Computed values

crystal  case  method  remark  ⁷³Ge Fermi contact hyperfine interaction [MHz]  ⁷³Ge dipolar hyperfine constant T (A∥ = a_iso + 2T) [MHz]
alpha-quartz germanium(IV) oxide  yttrium-for-germanium substitution, charge 0, spin 1/2, about C1 symmetry, nucleus: Ge with 4 O at 1.73 to 1.74 Å, 4.43 Å from the atom with the most spin  HSE06  a lower, rearranged state exists; the isotropic part lacks core polarization  0.77  -0.02
α-germanium  substitutional niobium dopant, at the measured lattice, charge -1, spin 1, about Td symmetry, nucleus: Ge with 4 Ge at 2.44 to 2.45 Å, 4.04 Å from the atom with the most spin, mean of 12 alike  r2SCAN on HSE06 geometries  a mean over unlike nuclei or directions; the isotropic part lacks core polarization  -9.73  -0.32